Calculated properties

With r²SCAN on HSE06 geometries, we obtain for an O interstitial (O_i) in bixbyite In2O3 (charge -1, spin 1/2, about C1 symmetry, nucleus: In with 7 O at 2.15 to 2.33 Å, 2.15 Å from the atom with the most spin) (remark: this charge is never the stable one; the isotropic part lacks core polarization) an A_iso(¹¹⁵In) of -155 MHz and an axial hyperfine parameter b for indium-115 (with A∥ = a + 2b) of -3.20 MHz.
With PBEsol on HSE06 geometries, we obtain for the Sn–N complex (Sn_Ga–N_O) in ZnGaInO4 (space group P2/m) (Ga and Zn ordered in rows, charge +1, spin 1/2, on the O site with 2 Ga and 2 Zn at a mean 2.03 Å, about C1 symmetry, nucleus: In with 6 O at 2.13 to 2.25 Å, 3.31 Å from the atom with the most spin) (remark: the isotropic part lacks core polarization) an A_iso(¹¹⁵In) of -16.7 MHz and an axial hyperfine parameter b for indium-115 (with A∥ = a + 2b) of -0.11 MHz.